formula  symmetry  theory  remark  enthalpy of mixing ΔH_mix from the Fd3̄m end members CdIn₂O₄ and CdAl₂O₄ [meV atom⁻¹]
cadmium aluminum indium oxide Cd₂AlIn₃O₈  R3̄m  WC  doubtful: it includes the strain energy of another functional's geometry  27.52